Calculated properties

When a pair made of a carbon vacancy and an aluminum substitutional on silicon (V_C–Al_Si) in 4H-SiC in P6₃mc, #186 (hk configuration, C(h) and Si(k) sites, total magnetic moment 1 μ_B for q = 0 and 0 μ_B for q = -1) is calculated with HSE06 + one-dimensional multiphonon theory (remark: the spin is unsure; such values missed their lab check badly, and real capture can be far faster), the direct multiphonon electron capture cross-section at room temperature, charge state 0 is 1.7e-14 cm², the direct multiphonon electron capture cross-section at 150 K, charge state 0 is 2e-14 cm², the direct multiphonon electron capture cross-section at 450 K, charge state 0 is 1.7e-14 cm², the electron capture coefficient Cn at room temperature by direct multiphonon capture, initial charge state 0 is 3.3e-07 cm³/s and the activation energy of the electron capture cross-section near 300 K, charge state 0 is 0.00 eV.